Simulation summary

Within rVV10, monoclinic PtTeSe (P2/m) is found to have a density of states within about 0.4 eV of the Fermi level of 0.379 states/eV per atom and a highest zone-centre vibration of the computed cell of 189.6 cm⁻¹. rhombohedral ScGaO3 (R32) was studied in r2SCAN, where its electron effective mass equals 0.50 electron masses. Within HSE06, rhombohedral LaCuSe2 (R-3m) is found to have a density of 4.437 g/cm³, a mean distance to the nearest neighbour of 2.450 Å, a lattice constant a of 4.566 Å, a lattice constant c of 22.41 Å and a mean distance from the La site to its 6 nearest neighbours of 3.021 Å. When LaCuSe2 (monoclinic, P21/c) is measured, the density is 6.65 g/cm³ (X-ray). orthorhombic TiPt2 (Cmcm) was studied in HSE06, where its density of states within about 0.2 eV of the Fermi level equals 0.583 states/eV per atom.